Computed values

## ordered Ta₀.₅Nb₂.₅W (I4/mmm), (100) face, film thickness 11.4 Å
SG4 results
electronic DOS in a window of about ±0.2 eV centered on the Fermi energy: 1.061 states/eV per atom

## lanthanum nickel aluminum germanide La₂Ni₃AlGe₄ (C222), Si substitutional on Ge (site 1 of 3), 1/12 substitution
v2-sregTM results
electronic DOS in a window of about ±0.4 eV centered on the Fermi energy: 0.422 states/eV per atom

## magnesium platinum gallium germanide Mg₃PtGa₃Ge₂ (P-62m), (10-10) face, film thickness 11.7 Å
r2SCAN+D3(BJ) results
surface energy σ: 1.0 J/m²

## Ni-Au-Zn compound Ni₃AuZn₂ (P4/mmm), (101) face, film thickness 8.0 Å
r2SCAN results
electronic DOS in a window of about ±0.2 eV centered on the Fermi energy: 0.589 states/eV per atom